AlB4N5 (space group #119) (pressure: 10 GPa) was studied in GGA-PBEsol, where its volume equals 6 Å³/atom. CoSr2O3 (space group #71) was studied in rigid-ion Morse (force field) (remark: doubtful: it relaxed to a cell whose proportions differ from the given one's by over 8%), where its volume equals 15 Å³/atom.